Calculated properties

Formula, Space group, Case, Method, Result
AlBa2Sb2, "Ibam, orthorhombic", -, r2SCAN+rVV10, mean Bader charge (Ba) 1.24 e; mean Bader charge (Al) 1.13 e; mean Bader charge (Sb) -1.80 e
RbLi7Si2O8, C2/m, -, r2SCAN meta-GGA, gap slope with pressure 83.2 meV/GPa; computed gap slope with log volume -5.77 eV; computed least direct gap slope with log volume -6.48 eV; hydrostatic bulk modulus 69.4 GPa
TcMgCl6, "C2/m, monoclinic", -, r2SCAN+rVV10, energy of formation -1.45 eV/atom
MgZrNi, Cmcm, -, r2SCAN meta-GGA, plasma frequency 3.75 eV; rms Fermi velocity 4.55 ×10⁵ m/s; resistivity times mean free path 16.6 ×10⁻¹⁶ Ω m²; lowest plasma frequency 2.69 eV; highest plasma frequency 4.36 eV; resistivity times mean free path along best axis 12.8 ×10⁻¹⁶ Ω m²
ZnSb2O9P2, "P2_12_12_1, orthorhombic", -, r2SCAN meta-GGA, r2SCAN gap without the coupling 4.24 eV
Al4AuNi, "P4/mmm, tetragonal", -, r2SCAN meta-GGA, permittivity at 633 nm (ε1) -8.3; permittivity at 633 nm (ε2) 4.2
PbSrSiS4, "P2_1/m, monoclinic", -, r2SCAN+rVV10 shifted to the HSE06 gap, refractive index at 589 nm (at 5° from a) 2.52; refractive index at 589 nm (along b) 2.61; refractive index at 589 nm (nearly perpendicular to the ab plane) 2.64
GaBa2SbS5, "Pnma, orthorhombic", -, r2SCAN+rVV10, gap slope with pressure -74.1 meV/GPa; computed gap slope with log volume 2.49 eV; computed least direct gap slope with log volume 2.59 eV; hydrostatic bulk modulus 33.6 GPa
PrNiIn4, Cmcm, -, r2SCAN meta-GGA, volume 22.6 Å³/atom
GaSc2C, "C2/c, monoclinic", -, r2SCAN meta-GGA, resistivity times mean free path along worst axis 216 ×10⁻¹⁶ Ω m²
CsLaSnBr6, P312, 119Sn Mössbauer spectrum, r2SCAN+rVV10, isomer shift against CaSnO3 or SnO2 (Sn) 4.23 mm/s; quadrupole splitting (Sn) 0.05 mm/s; field gradient Vzz (Sn) -0.65 ×10²¹ V/m²; field gradient's asymmetry (Sn) 0.00
uranium oxide selenide, "P4/nmm, tetragonal", -, r2SCAN meta-GGA, energy of formation -2.69 eV/atom
SnInPt2Ba, "P2_1/m, monoclinic", -, r2SCAN meta-GGA, computed band gap 0.00 eV
Pt2YCa2, "P4/mbm, tetragonal", -, r2SCAN meta-GGA, plasma frequency 2.85 eV; rms Fermi velocity 3.17 ×10⁵ m/s; resistivity times mean free path 21.0 ×10⁻¹⁶ Ω m²; lowest plasma frequency 2.51 eV; highest plasma frequency 3.43 eV; resistivity times mean free path along best axis 15.3 ×10⁻¹⁶ Ω m²
ReLiNaBr6, "P-31c, trigonal", -, HSE06 hybrid DFT, computed least direct gap 2.74 eV
PaLiICl4, "C2/m, monoclinic", -, r2SCAN+rVV10, "sizes of spin moments (with spin-orbit coupling, Pa) 0.84 μB"
MgPdAu6, P-6m2, -, r2SCAN meta-GGA, states at the Fermi level per eV per atom of its element (Pd 4d) 0.42; states at the Fermi level per eV per atom of its element (Au 5d) 0.094
TiIn2BaF8, "P2/m, monoclinic", -, r2SCAN+U, mean Bader charge (Ba) 1.75 e; mean Bader charge (In) 0.94 e; mean Bader charge (Ti) 2.57 e; mean Bader charge (F) -0.78 e
BaMg3Pt2, C2/m, -, r2SCAN meta-GGA, elastic constant (C46) -1.1 GPa
SrCo4Ge6, I-42m, -, r2SCAN meta-GGA, resistivity times mean free path along worst axis 61.3 ×10⁻¹⁶ Ω m²
IrTh6Cl15, "Im-3m, cubic", -, r2SCAN+rVV10, nearest neighbours (Th–Cl) 2.80 Å; nearest neighbours (Th–Ir) 2.80 Å
Rh2La6N, "P2_1/c, monoclinic", -, r2SCAN meta-GGA, electrons outside the atoms per formula unit 0.17
Rb2UO2I4, C2/m, -, r2SCAN shifted to the HSE06 gap with spin–orbit coupling, refractive index at 589 nm (at 35° from a) 1.83; refractive index at 589 nm (at 43° from c) 2.17; refractive index at 589 nm (along b) 2.25
ThMgZn4, P6/mmm, -, r2SCAN meta-GGA, states at the Fermi level 0.40 per eV per atom